DFT results

rhombohedral Ba$_{3}$CaSi$_{8}$ (space group R32)
functional: r2SCAN
volume: 24.4 Å³/atom